DFT results

## GePb4C5 in R3m
LDA results
density of states within about 0.2 eV of the Fermi level: 0.443 states/eV per atom